CaLaRhGe2 (space group C2/m, No. 12) was studied in r²SCAN, where its Ca 3d partial density of states at the Fermi level per eV per Ca atom equals 0.26, its La 5d partial density of states at the Fermi level per eV per La atom equals 0.50, its La 4f partial density of states at the Fermi level per eV per La atom equals 0.089, its Rh 4d partial density of states at the Fermi level per eV per Rh atom equals 0.55, its Ge 4s partial density of states at the Fermi level per eV per Ge atom equals 0.023 and its Ge 4p partial density of states at the Fermi level per eV per Ge atom equals 0.53.
RuRhP (space group Pnma) was studied in r²SCAN, where its Ru 4d partial density of states at the Fermi level per eV per Ru atom equals 0.58, its Rh 4d partial density of states at the Fermi level per eV per Rh atom equals 0.72 and its P 3p partial density of states at the Fermi level per eV per P atom equals 0.074.
Hf3Pd4P3 (space group Pnma, No. 62) was studied in r²SCAN, where its Hf 5d partial density of states at the Fermi level per eV per Hf atom equals 0.83, its Pd 4d partial density of states at the Fermi level per eV per Pd atom equals 0.26 and its P 3p partial density of states at the Fermi level per eV per P atom equals 0.14.
Within r²SCAN, NiPdTe2 (space group P-1, No. 2) is found to have a Ni 3d partial density of states at the Fermi level per eV per Ni atom of 0.52, a Pd 4d partial density of states at the Fermi level per eV per Pd atom of 0.30, a Te 5s partial density of states at the Fermi level per eV per Te atom of 0.027 and a Te 5p partial density of states at the Fermi level per eV per Te atom of 0.45.
Pt5Zn2Si (space group Pbam, No. 55) was studied in r²SCAN, where its Pt 5d partial density of states at the Fermi level per eV per Pt atom equals 0.15, its Zn 3d partial density of states at the Fermi level per eV per Zn atom equals 0.005 and its Si 3p partial density of states at the Fermi level per eV per Si atom equals 0.19.
Tl2Co3AcF12 (space group R-3, No. 148) was studied in r2SCAN+U, where its Tl 6s partial density of states at the Fermi level per eV per Tl atom equals 0.065, its Tl 6p partial density of states at the Fermi level per eV per Tl atom equals 0.014, its Co 3d partial density of states at the Fermi level per eV per Co atom equals 1.20, its Ac 6d partial density of states at the Fermi level per eV per Ac atom equals 0.004, its Ac 5f partial density of states at the Fermi level per eV per Ac atom equals 0.001 and its F 2p partial density of states at the Fermi level per eV per F atom equals 0.059.
Within r²SCAN, Ti2ZnIn (space group P4/mmm, No. 123) is found to have a Ti 3d partial density of states at the Fermi level per eV per Ti atom of 0.39, a Zn 3d partial density of states at the Fermi level per eV per Zn atom of 0.008, an In 5s partial density of states at the Fermi level per eV per In atom of 0.002 and an In 5p partial density of states at the Fermi level per eV per In atom of 0.13.
Within r2SCAN+rVV10, NbTe2 (space group P63/mmc) is found to have a Nb 4d partial density of states at the Fermi level per eV per Nb atom of 0.59, a Te 5s partial density of states at the Fermi level per eV per Te atom of 0.007 and a Te 5p partial density of states at the Fermi level per eV per Te atom of 0.14.
Within r²SCAN, La3Pt4P4 (space group Immm, No. 71) is found to have a La 5d partial density of states at the Fermi level per eV per La atom of 0.40, a La 4f partial density of states at the Fermi level per eV per La atom of 0.060, a Pt 5d partial density of states at the Fermi level per eV per Pt atom of 0.27 and a P 3p partial density of states at the Fermi level per eV per P atom of 0.18.
Mg5Zn2Sn (space group I4/mcm, No. 140) was studied in r²SCAN, where its Zn 3d partial density of states at the Fermi level per eV per Zn atom equals 0.005, its Sn 5s partial density of states at the Fermi level per eV per Sn atom equals 0.045 and its Sn 5p partial density of states at the Fermi level per eV per Sn atom equals 0.34.
Ti2Rh3Ge (space group Cmmm, No. 65) was studied in r²SCAN, where its Ti 3d partial density of states at the Fermi level per eV per Ti atom equals 1.41, its Rh 4d partial density of states at the Fermi level per eV per Rh atom equals 0.53, its Ge 4s partial density of states at the Fermi level per eV per Ge atom equals 0.060 and its Ge 4p partial density of states at the Fermi level per eV per Ge atom equals 0.30.
Within r2SCAN+rVV10, Y8Pt3PTe4 (space group R-3m, No. 166) is found to have an Y 4d partial density of states at the Fermi level per eV per Y atom of 1.05, a Pt 5d partial density of states at the Fermi level per eV per Pt atom of 0.12, a P 3p partial density of states at the Fermi level per eV per P atom of 0.14, a Te 5s partial density of states at the Fermi level per eV per Te atom of 0.013 and a Te 5p partial density of states at the Fermi level per eV per Te atom of 0.12.
Ti2ZnSn (space group I4/mmm) was studied in r²SCAN, where its Ti 3d partial density of states at the Fermi level per eV per Ti atom equals 1.18, its Zn 3d partial density of states at the Fermi level per eV per Zn atom equals 0.018, its Sn 5s partial density of states at the Fermi level per eV per Sn atom equals 0.004 and its Sn 5p partial density of states at the Fermi level per eV per Sn atom equals 0.16.
Within r²SCAN, LuNbB4 (space group P6/mmm, No. 191) is found to have a Lu 5d partial density of states at the Fermi level per eV per Lu atom of 0.19, a Lu 4f partial density of states at the Fermi level per eV per Lu atom of 0.007, a Nb 4d partial density of states at the Fermi level per eV per Nb atom of 0.46 and a B 2p partial density of states at the Fermi level per eV per B atom of 0.061.
Within r²SCAN, La3Ga5TaO14 (space group P321, No. 150) is found to have a La 5d partial density of states at the Fermi level per eV per La atom of 0.041, a La 4f partial density of states at the Fermi level per eV per La atom of 0.093, a Ga 4s partial density of states at the Fermi level per eV per Ga atom of 0.099, a Ga 4p partial density of states at the Fermi level per eV per Ga atom of 0.024, a Ta 5d partial density of states at the Fermi level per eV per Ta atom of 1.84 and an O 2p partial density of states at the Fermi level per eV per O atom of 0.025.
Within r²SCAN, Sc2Cr2C3 (space group C2/m) is found to have a Sc 3d partial density of states at the Fermi level per eV per Sc atom of 0.23, a Cr 3d partial density of states at the Fermi level per eV per Cr atom of 0.59 and a C 2p partial density of states at the Fermi level per eV per C atom of 0.082.